Computed values

formula	space group	method	remark	density of states within about 0.4 eV of the Fermi level [states/eV per atom]
gold (Au)	Im-3m, no. 229	optB88-vdW	doubtful	0.299